First-principles data

GFN1-xTB (tight binding) gives Al substituting for Ge (site 4 of 5) in Ge15Si (Fmm2) (1 in 30) a computed E$_{gap}$ (HOMO-LUMO) of 0.000 eV.

rVV10 gives As$_4$SeS$_3$Br$_4$ (Cm) a reciprocal of the direction-averaged inverse hole effective mass of 1.526 m0.